We ran rev-vdW-DF2 on the band of the Si-H stretch of SiH bonded to three Si (2 modes per cell) beside the reacting site before the step Ge2H6(g) → GeH3* + GeH3* (at two bonded surface atoms (bare Si and bare Ge)) on otherwise H-covered Si(110) (1.3 nm² cell) and found that its harmonic wavenumber (intensity-weighted mean) is 2064 cm-1.

When the band of the antisymmetric N-H stretch of NH2 bonded to Hf (the higher in wavenumber of 2 such; one mode per cell) at the reacting site after the step N-H* + N-Hf(NH2)3* → (N)2Hf(NH2)2* + NH3 (earlier: HfCl4 binds at N-H and loses Cl as HCl, then NH3 replaces the grafted group's Cl with NH2, releasing HCl (three times)) on β-Si3N4(0001) with 6.0 NH2 and 6.0 NH per nm² (1.5 nm² cell) is calculated with PBEsol (remark: such values missed their lab check in r2SCAN+rVV10; the product may have lower forms), the harmonic wavenumber is 3520 cm-1.

When Na incorporated on the Ga sublattice (Na_Ga) in α-GaN (charge -2, C3v symmetry, local vibrational mode: the 6th highest of 7, mostly of atoms other than the defect's Na, in a phonon gap) is calculated with r²SCAN (remark: its lab check passed, but had no case like this), the harmonic wavenumber is 498 cm-1.

We ran r2SCAN+rVV10 on the band of the C-C stretch of CH bonded to two C and Ru (mixed with the skeletal bend at CH bonded to two C and Ru; bend of CH bonded to two C and Ru; the lower in wavenumber of 2 such; one mode per cell) at the reacting site after the step Ru(chd)(CO)3 → Ru(chd)(CO)2* + CO (chd = 1,3-cyclohexadiene) on hydroxylated α-cristobalite SiO₂(101) (single silanols, 4.9 OH/nm²) (A_cell = 1.6 nm²) (remark: such values missed their lab check in r2SCAN+rVV10; the product may have lower forms) and found that its harmonic wavenumber is 1011 cm-1.